* SrNi₄Sn₂ in I4/mcm, tetragonal: r2SCAN magnetic moment 0.00 Bohr magnetons per atom
* ThPa₂Hf₂P₅ in R3̄m, rhombohedral: the learned potential PET-MAD, at its own relaxed structure and not DFT's MLIP-relaxed volume 20.83 A^3/atom, E_f (MLIP energies, MLIP-relaxed geometries) -1.565 eV atom⁻¹, machine-learned force field energy above the hull of competing phases at MLFF-optimised geometries 50 meV atom⁻¹
* MoOsIr in P2/m, monoclinic: r2SCAN bulk modulus B 361 GPa
* NaMn₂CrO₆ in C2/c, monoclinic: PBE+U (remark: the magnetic order is undecided) magnetic moment 0.90 Bohr magnetons per atom